First-principles data

| Crystal | Space group | Case | Functional | Result |
|---|---|---|---|---|
| La$_3$Ga$_5$O$_{12}$ | Ia$\bar{3}$d | at 300 K | r2SCAN | κ$_L$ 7.0 W/mK; lattice thermal conductivity κ$_L$ for 100 nm grains 3.1 W/mK; lattice heat diffusivity 2.7 mm²/s |
| CaB$_5$O$_7$F$_3$ | Cmc2$_1$ | at 600 K | r2SCAN | phonon thermal conductivity along the a axis 2.2 W/mK; lattice thermal conductivity along [010] 1.2 W/mK; κ$_L$,c 2.2 W/mK |
| β-MnO2 | P42/mnm | at 600 K | r2SCAN+U | phonon thermal conductivity along the a axis 19 W/mK; lattice thermal conductivity along [010] 19 W/mK |
| Sc$_2$MoO$_6$ | P4$_2$/mnm | at 300 K | r2SCAN | κ$_L$ 5.1 W/mK; lattice thermal conductivity κ$_l$ in the absence of isotopic disorder 5.1 W/mK; lattice thermal conductivity κ$_L$ for 100 nm grains 4.2 W/mK; lattice heat diffusivity 1.9 mm²/s; heat-capacity-weighted anharmonic phonon linewidth as a percentage of frequency 5.9 |
| SrCoN$_3$ | C2/m | at 300 K | r2SCAN | phonon thermal conductivity along the a axis 3.2 W/mK; lattice thermal conductivity along [010] 1.6 W/mK; κ$_L$,c 2.3 W/mK |
| CsB3O5 | P212121 | at 300 K | r2SCAN | lattice thermal conductivity along [010] 2.0 W/mK |
| PdSO$_3$ | P2$_1$/m | at 300 K | r2SCAN+rVV10 | κ$_L$ 9.3 W/mK; lattice thermal conductivity κ$_l$ in the absence of isotopic disorder 9.4 W/mK; lattice thermal conductivity κ$_L$ for 100 nm grains 6.7 W/mK; lattice heat diffusivity 4.6 mm²/s; heat-capacity-weighted anharmonic phonon linewidth as a percentage of frequency 1.6 |
| dolomite-type SrMg(CO$_3$)$_2$ | - | at 300 K | r2SCAN | phonon thermal conductivity along the a axis 3.1 W/mK; lattice thermal conductivity along [010] 3.1 W/mK; κ$_L$,c 2.2 W/mK |
| Y$_2$Co(SO$_4$)$_2$(TeO$_3$)$_2$ | P$\bar{1}$ | at 300 K | r2SCAN+U | κ$_L$ 1.9 W/mK; lattice thermal conductivity κ$_l$ in the absence of isotopic disorder 1.9 W/mK; lattice thermal conductivity κ$_L$ for 100 nm grains 1.6 W/mK; lattice heat diffusivity 0.92 mm²/s; heat-capacity-weighted anharmonic phonon linewidth as a percentage of frequency 2.6 |